Simulation summary

formula, symmetry, case, theory, remark, isotropic ¹¹⁹Sn hyperfine coupling a [MHz], axial ¹¹⁹Sn hyperfine coupling b (A∥ = a + 2b) [MHz]
rutile SnO2, P42/mnm, "Fe on Sn's site, charge -1, spin 5/2, about D2h symmetry, nucleus: Sn with 6 O at 2.04 to 2.09 Å, 3.16 Å from the atom with the most spin, mean of 2 alike", PBEsol on HSE06 geometries, the isotropic part lacks core polarization, -21.9, -0.99